Computed values

gadolinium vanadium oxide Gd3VO7 (C2221, #20) by r2SCAN -> electron band mass 2.00 m₀